formula  case  method  remark  added-H formation energy with H2 at 0 K as reference, no corrections [eV]
a shorted capacitor of polar (Pca21) Hf0.5Zr0.5O2 (001) between Ti-ended TiN(111) electrodes  8 cation planes thick, ordered alloy, rock-salt TiN strained to fit the film, abrupt single-domain model, polarization counted from cubic fluorite, polarized from bottom to top, with one added H atom between cation planes 7 and 8 from the bottom, one per 79 Å², neutral cell  RPBE on r2SCAN+rVV10 geometries  not checked against measurements; the film became distorted at an interface  0.33
a shorted capacitor of wurtzite Al0.67Sc0.33N (0001) between Ti-ended TiN(111) electrodes  8 cation planes thick, ordered alloy with zigzag chains of the rarer cation, rock-salt TiN strained to fit the film, abrupt single-domain model, polarized from bottom to top, with one added H atom in the layer of cation plane 4 from the bottom, one per 55 Å², neutral cell  RPBE on r2SCAN+rVV10 geometries  not checked against measurements; the electrode is strained by up to 5.6%  1.39